First-principles data

Formula	Space group	System	Theory	Result
Ta<sub>5</sub>BGe<sub>3</sub>	#193	neutral Ta monovacancy (8-fold site), 36-atom cell	HSE03	density of states within about 0.4 eV of the Fermi energy 0.348 states/eV per atom
Au<sub>4</sub>PtY<sub>5</sub>	#123	-	MACE-MPA-0 (machine-learned potential)	G<sub>H</sub> 34.03 GPa; VRH Young's modulus 90.26 GPa; elastic stiffness c11 131.1 GPa; elastic stiffness c12 62.23 GPa; elastic stiffness c13 64.11 GPa; elastic stiffness c33 135.7 GPa